Computed values

α-cristobalite SiO2(101) with 4.9 single silanols per nm², reaction Y-O-H* + SiH(NMe2)3 → Y-O-SiH(NMe2)2* + HNMe2 (next cycle's ligand exchange; following O-H* + YCp3 → O-Y(C5H5)2* + CpH and then O-Y(C5H5)2* + H2O → O-Y(C5H5)(OH)* + CpH and then O-Y(C5H5)(OH)* + H2O → O-Y(OH)2* + CpH; the grafted Y is bonded to three O and one OH of the surface), 1.63 nm² cell by HSE06-D3(BJ)//r²SCAN+rVV10 (remark: a surface group had already gained or lost an atom, unlike in the equation; the reference surface relaxed to a lower form; the starting fragment isn't quite the equation's) → computed electronic gap of the thin slab model with its surface states prior to the reaction step 6.22 eV, E_HOMO (slab, vs. vacuum, before reaction) -7.60 eV, pre-reaction slab LUMO (vs. vacuum) -1.38 eV, computed thin-slab band gap including surface states at the transition state 3.87 eV, computed E_gap (thin slab, incl. surface states, after reaction, any gas product removed) 4.29 eV, E_HOMO (slab, vs. vacuum, after reaction, any gas product removed) -5.86 eV